{"compound": "CeAu2Sn2", "space_group": "I4/mmm", "method": "DFT-PBEsol", "spin polarization near EF [%]": 82.57}